Computed values

harmonic transition-state theory on r2SCAN+rVV10//rev-vdW-DF2 gives the reaction Ir(MeCp)(cod)* → Ir(MeCp)* + cod* on Ir(211) (cod: 1,5-cyclooctadiene) (remark: the same calculation in rev-vdW-DF2 missed its lab check on barriers; DFT didn't follow the whole path; an earlier saddle may be higher) a log10 of the forward rate constant in s⁻¹ (200 °C) of 6.3, a log10 of the forward rate constant in s⁻¹ (300 °C) of 7.6, a log10 of the forward rate constant in s⁻¹ (400 °C) of 8.5, a log10 of the backward rate constant in s⁻¹ (300 °C, per site at unit coverages) of -7.5 and a log10 of the reaction probability per collision from the gas (300 °C) of 0.0.
harmonic transition-state theory on rev-vdW-DF2 gives the reaction dmbd* + O* → CH3C(CH)C(CH2)CH3* + OH* on Ru(10-11) (dmbd: 2,3-dimethylbutadiene) (remark: this method missed its lab check on barriers) a log10 of the forward rate constant in s⁻¹ (200 °C, per site at unit coverages) of 2.1, a log10 of the forward rate constant in s⁻¹ (300 °C, per site at unit coverages) of 4.1, a log10 of the forward rate constant in s⁻¹ (400 °C, per site at unit coverages) of 5.6 and a log10 of the backward rate constant in s⁻¹ (300 °C, per site at unit coverages) of 4.4.
harmonic transition-state theory on optB88-vdW//rev-vdW-DF2 predicts that the reaction CCHCHCHCCH2CH2CO* + O* → CCHCHCHCCHCH2CO* + OH* on Rh(111) (remark: the same calculation in rev-vdW-DF2 missed its lab check on barriers) has a log10 of the forward rate constant in s⁻¹ (200 °C, per site at unit coverages) of 1.4, a log10 of the forward rate constant in s⁻¹ (300 °C, per site at unit coverages) of 3.5, a log10 of the forward rate constant in s⁻¹ (400 °C, per site at unit coverages) of 5.0 and a log10 of the backward rate constant in s⁻¹ (300 °C, per site at unit coverages) of 4.8.
harmonic transition-state theory on RPBE//rev-vdW-DF2 predicts that the reaction Ni(CH2CHCH2)(Cp)* + O* → Ni(CH2CHCH)(Cp)* + OH* on Ni(111) has a log10 of the forward rate constant in s⁻¹ (200 °C, per site at unit coverages) of 3.9, a log10 of the forward rate constant in s⁻¹ (300 °C, per site at unit coverages) of 5.4, a log10 of the forward rate constant in s⁻¹ (400 °C, per site at unit coverages) of 6.5 and a log10 of the backward rate constant in s⁻¹ (300 °C, per site at unit coverages) of -3.1.
harmonic transition-state theory on optB88-vdW//rev-vdW-DF2 predicts that the reaction cyclo[CH(SiH)CHCHCHCH]* → cyclo[CH(Si)CHCHCHCH]* + H* on Si-terminated IrSi(011) (axes b < a < c) (remark: the same calculation in rev-vdW-DF2 missed its lab check on barriers) has a log10 of the forward rate constant in s⁻¹ (200 °C) of 10.8, a log10 of the forward rate constant in s⁻¹ (300 °C) of 11.3, a log10 of the forward rate constant in s⁻¹ (400 °C) of 11.6 and a log10 of the backward rate constant in s⁻¹ (300 °C, per site at unit coverages) of 12.2.
harmonic transition-state theory on r2SCAN+rVV10//rev-vdW-DF2 predicts that the elementary step (CH3)3CN* + * → CH3C(CH2)(CH3)N* + H* on tetragonal MoSi2(112) with Si termination (remark: the same calculation in rev-vdW-DF2 missed its lab check on barriers) has a log10 of the forward rate constant in s⁻¹ (200 °C) of -4.8, a log10 of the forward rate constant in s⁻¹ (300 °C) of -1.7 and a log10 of the forward rate constant in s⁻¹ (400 °C) of 0.5.
harmonic transition-state theory on RPBE//rev-vdW-DF2 predicts that the reaction CH2C(CH)O* + O* → CH2C(C)O* + OH* on the Pt(111) surface has a log10 of the forward rate constant in s⁻¹ (200 °C, per site at unit coverages) of -0.5, a log10 of the forward rate constant in s⁻¹ (300 °C, per site at unit coverages) of 1.9, a log10 of the forward rate constant in s⁻¹ (400 °C, per site at unit coverages) of 3.6 and a log10 of the backward rate constant in s⁻¹ (300 °C, per site at unit coverages) of 0.7.
harmonic transition-state theory on rev-vdW-DF2 predicts that the reaction Mo(N(CH3)2)* → Mo(CH3NCH2)* + H* on Mo(110) (remark: this method missed its lab check on barriers) has a log10 of the forward rate constant in s⁻¹ (200 °C) of 6.9, a log10 of the forward rate constant in s⁻¹ (300 °C) of 7.9, a log10 of the forward rate constant in s⁻¹ (400 °C) of 8.7 and a log10 of the backward rate constant in s⁻¹ (300 °C, per site at unit coverages) of 0.4.
harmonic transition-state theory on r2SCAN+rVV10//rev-vdW-DF2 gives the dissociation of adsorbed CH3NHCH2CH into adsorbed CH3NCH2CH and H on the Ni/Si-terminated NiSi(111) surface (remark: the same calculation in rev-vdW-DF2 missed its lab check on barriers; the surface itself rearranges; the barrier may be far too high, as the path may not begin at the reactant's lowest pose) a log10 of the forward rate constant in s⁻¹ (200 °C) of 3.8, a log10 of the forward rate constant in s⁻¹ (300 °C) of 5.5, a log10 of the forward rate constant in s⁻¹ (400 °C) of 6.6 and a log10 of the backward rate constant in s⁻¹ (300 °C, per site at unit coverages) of -0.7.
harmonic transition-state theory on optB88-vdW//rev-vdW-DF2 gives the reaction Rh(C2H5)F3* → Rh(C2H5)F2* + F* on Al/Rh-terminated RhAl(110) (remark: the same calculation in rev-vdW-DF2 missed its lab check on barriers) a log10 of the forward rate constant in s⁻¹ (200 °C) of 10.5, a log10 of the forward rate constant in s⁻¹ (300 °C) of 11.1, a log10 of the forward rate constant in s⁻¹ (400 °C) of 11.5 and a log10 of the backward rate constant in s⁻¹ (300 °C, per site at unit coverages) of 9.3.
harmonic transition-state theory on rev-vdW-DF2 predicts that the reaction CH3N(CH)CHCN(CH3)CH3* + O* → CH3N(CH)CHCN(CH2)CH3* + OH* on the Co(0001) surface (remark: this method missed its lab check on barriers) has a log10 of the forward rate constant in s⁻¹ (200 °C, per site at unit coverages) of 0.5, a log10 of the forward rate constant in s⁻¹ (300 °C, per site at unit coverages) of 2.6, a log10 of the forward rate constant in s⁻¹ (400 °C, per site at unit coverages) of 4.2 and a log10 of the backward rate constant in s⁻¹ (300 °C, per site at unit coverages) of 3.4.
harmonic transition-state theory on rev-vdW-DF2 gives the reaction cyclo[CH2CH2CHCHCH]* → CpH* + H* on Si-terminated TiSi(210) (axes b < c < a) (remark: this method missed its lab check on barriers) a log10 of the forward rate constant in s⁻¹ (200 °C) of 7.6, a log10 of the forward rate constant in s⁻¹ (300 °C) of 8.5, a log10 of the forward rate constant in s⁻¹ (400 °C) of 9.1 and a log10 of the backward rate constant in s⁻¹ (300 °C, per site at unit coverages) of 9.0.
harmonic transition-state theory on r2SCAN+rVV10//rev-vdW-DF2 gives the elementary step W(OH)F4* + * → WOF4* + H* on tetragonal WSi2(112) with Si termination (remark: the same calculation in rev-vdW-DF2 missed its lab check on barriers) a log10 of the forward rate constant in s⁻¹ (200 °C) of -3.3, a log10 of the forward rate constant in s⁻¹ (300 °C) of -0.4 and a log10 of the forward rate constant in s⁻¹ (400 °C) of 1.7.
harmonic transition-state theory on RPBE//rev-vdW-DF2 gives the reaction Mo((CH3)3CN)2(N(CH3)2)N* + H* → Mo((CH3)3CN)2N* + HN(CH3)2* on Mo/N-terminated β-Mo2N(001) (remark: the program warned about an electronic state) a log10 of the forward rate constant in s⁻¹ (200 °C, per site at unit coverages) of -2.2, a log10 of the forward rate constant in s⁻¹ (300 °C, per site at unit coverages) of 0.5, a log10 of the forward rate constant in s⁻¹ (400 °C, per site at unit coverages) of 2.5 and a log10 of the backward rate constant in s⁻¹ (300 °C, per site at unit coverages) of 0.8.
harmonic transition-state theory on rev-vdW-DF2 gives the dissociation step *CHOH → *CH + *OH on the (110) facet of CoSi2 terminated by both Co and Si (remark: this method missed its lab check on barriers) a log10 of the forward rate constant in s⁻¹ (200 °C) of 6.3, a log10 of the forward rate constant in s⁻¹ (300 °C) of 7.4, a log10 of the forward rate constant in s⁻¹ (400 °C) of 8.2 and a log10 of the backward rate constant in s⁻¹ (300 °C, per site at unit coverages) of -4.2.
harmonic transition-state theory on RPBE//rev-vdW-DF2 predicts that the step c-[CH2CH2CH2CHCHCH](ad) → chd(ad) + H(ad) on the (110) facet of W (chd: 1,3-cyclohexadiene) has a log10 of the forward rate constant in s⁻¹ (200 °C) of 9.6, a log10 of the forward rate constant in s⁻¹ (300 °C) of 10.2, a log10 of the forward rate constant in s⁻¹ (400 °C) of 10.6 and a log10 of the backward rate constant in s⁻¹ (300 °C, per site at unit coverages) of 5.9.